DFT results

LiCeBr5 (C2/c) by r2SCAN+rVV10 → number of electrons in occupied 5d states per Ce atom 2.0, number of electrons in occupied 4f states per Ce atom 1.0, normalized first moment of the occupied Ce 4f projected density of states about the VBM -0.73 eV, number of electrons in occupied 4p states per Br atom 5.3, normalized first moment of the occupied Br 4p projected density of states about the VBM -1.18 eV